r2SCAN+rVV10 gives ScRb6Se4 in P63mc, no. 186 a shortest Sc–Se bond length of 2.57 Å and a shortest Rb–Se bond length of 3.48 Å. r2SCAN+rVV10 gives YLa3Ba3Te8 in R-3m, no. 166 a shortest Y–Te bond length of 3.14 Å, a shortest La–Te bond length of 3.23 Å and a shortest Ba–Te bond length of 3.43 Å. DFT-r2SCAN predicts that FeMoSi in Pnma, no. 62 has a shortest Fe–Si bond length of 2.32 Å and a shortest Mo–Si bond length of 2.51 Å. r2SCAN+rVV10 predicts that C3H4BN2Cl3 in P-1 has a shortest H–N bond length of 1.02 Å, a shortest C–H bond length of 1.07 Å, a shortest C–N bond length of 1.33 Å, a shortest B–N bond length of 1.54 Å and a shortest B–Cl bond length of 1.85 Å. r2SCAN+U gives FeKRbO3 in P-1, no. 2 a shortest Fe–O bond length of 1.78 Å, a shortest K–O bond length of 2.62 Å and a shortest Rb–O bond length of 2.81 Å. DFT-r2SCAN predicts that Zn2Ir7Sr3 in R-3m, no. 166 has a shortest Ir–Zn bond length of 2.59 Å, a shortest Ir–Ir distance of 2.67 Å, a shortest Sr–Ir bond length of 3.11 Å and a shortest Sr–Zn bond length of 3.15 Å. DFT-r2SCAN gives Sc6CuSe3S2 in C2/m, no. 12 a shortest Cu–Sc bond length of 2.56 Å, a shortest Sc–S bond length of 2.63 Å and a shortest Sc–Se bond length of 2.73 Å. DFT-r2SCAN predicts that MnSbS2 in P2/c, no. 13 has a shortest Mn–S bond length of 2.35 Å and a shortest Sb–S bond length of 2.74 Å. DFT-r2SCAN predicts that Ir2UGd in P21/m, no. 11 has a shortest U–Ir bond length of 2.73 Å and a shortest Gd–Ir bond length of 2.95 Å. r2SCAN+rVV10 gives CuAgTl2Cl6 in I4/mmm, no. 139 a shortest Cu–Cl bond length of 2.30 Å, a shortest Ag–Cl bond length of 2.45 Å and a shortest Tl–Cl bond length of 3.45 Å. r2SCAN+U+rVV10 gives Cr2MnRb3Cl9 in P-3m1, no. 164 a shortest Cr–Cl bond length of 2.47 Å, a shortest Mn–Cl bond length of 2.51 Å and a shortest Rb–Cl bond length of 3.51 Å. DFT-r2SCAN predicts that GaPd2Ba5 in I4/mcm, no. 140 has a shortest Pd–Pd distance of 2.82 Å, a shortest Ba–Pd bond length of 3.37 Å and a shortest Ba–Ga bond length of 3.64 Å. r2SCAN+rVV10 gives NbKOI4 in C2, no. 5 a shortest Nb–O bond length of 1.76 Å, a shortest Nb–I bond length of 2.78 Å and a shortest K–I bond length of 3.52 Å. DFT-r2SCAN predicts that IrRuFeGe in F-43m, no. 216 has a shortest Fe–Ir bond length of 2.60 Å, a shortest Fe–Ru bond length of 2.60 Å and a shortest Ru–Ge bond length of 2.60 Å. r2SCAN+rVV10 predicts that Sr2K4SiP4 in Cc, no. 9 has a shortest Si–P bond length of 2.28 Å, a shortest Sr–P bond length of 3.06 Å and a shortest K–P bond length of 3.14 Å. DFT-r2SCAN predicts that Sr2Ni4InGe3 in P-4m2 has a shortest Ni–Ge bond length of 2.41 Å, a shortest Ni–In bond length of 2.55 Å and a shortest Sr–Ni bond length of 3.20 Å. DFT-r2SCAN gives BiRh3La in Imma, no. 74 a shortest La–Rh bond length of 2.68 Å and a shortest Rh–Bi bond length of 2.70 Å. DFT-r2SCAN predicts that Sc4CuGa in Cm has a shortest Cu–Ga bond length of 2.58 Å, a shortest Sc–Cu bond length of 2.69 Å and a shortest Sc–Ga bond length of 2.77 Å. DFT-r2SCAN gives IrCrVSi in F-43m, no. 216 a shortest Cr–Si bond length of 2.53 Å, a shortest V–Cr bond length of 2.53 Å and a shortest V–Ir bond length of 2.53 Å. DFT-r2SCAN predicts that silver orthophosphate in Pmn21, no. 31 has a shortest P–O bond length of 1.54 Å and a shortest Ag–O bond length of 2.29 Å. DFT-r2SCAN gives Sn2Ni3Se2 in R-3m, no. 166 a shortest Ni–Se bond length of 2.28 Å and a shortest Ni–Sn bond length of 2.77 Å. r2SCAN+rVV10 gives CaYBi in I4/mmm a shortest Ca–Bi bond length of 3.24 Å and a shortest Y–Bi bond length of 3.30 Å. r2SCAN+rVV10 gives MnSbSe3 in Pnma, no. 62 a shortest Mn–Se bond length of 2.49 Å and a shortest Sb–Se bond length of 2.66 Å. DFT-r2SCAN gives ScBa8 in I4/mmm, no. 139 a shortest Ba–Sc bond length of 4.03 Å and a shortest Ba–Ba distance of 4.24 Å. DFT-r2SCAN predicts that Re4Si7 in Cm, no. 8 has a shortest Re–Si bond length of 2.39 Å. r2SCAN+rVV10 gives cadmium telluride in Pmmn, no. 59 a shortest Cd–Te bond length of 2.79 Å. DFT-r2SCAN predicts that NiMnP2 in Pmc21, no. 26 has a shortest Mn–P bond length of 2.24 Å and a shortest Ni–P bond length of 2.28 Å. DFT-r2SCAN gives Bi4Pd4Zr3 in Pm, no. 6 a shortest Pd–Bi bond length of 2.68 Å, a shortest Zr–Pd bond length of 2.75 Å and a shortest Zr–Bi bond length of 3.02 Å. r2SCAN+rVV10 gives C6H9ClINO in P21/c a shortest H–O bond length of 0.98 Å, a shortest H–N bond length of 1.04 Å, a shortest C–H bond length of 1.08 Å, a shortest C–C distance of 1.39 Å, a shortest C–I bond length of 2.10 Å and a shortest H–Cl bond length of 2.14 Å. DFT-r2SCAN predicts that Al3RhZr2 in R-3m, no. 166 has a shortest Rh–Al bond length of 2.60 Å and a shortest Zr–Al bond length of 3.01 Å. r2SCAN+U predicts that MnKCl2F in P4/mmm, no. 123 has a shortest Mn–F bond length of 2.04 Å, a shortest Mn–Cl bond length of 2.58 Å and a shortest K–Cl bond length of 3.29 Å. DFT-r2SCAN gives Zn6Zr2Y in P6/mmm, no. 191 a shortest Zn–Zn distance of 2.43 Å, a shortest Zr–Zn bond length of 2.98 Å and a shortest Y–Zn bond length of 3.02 Å.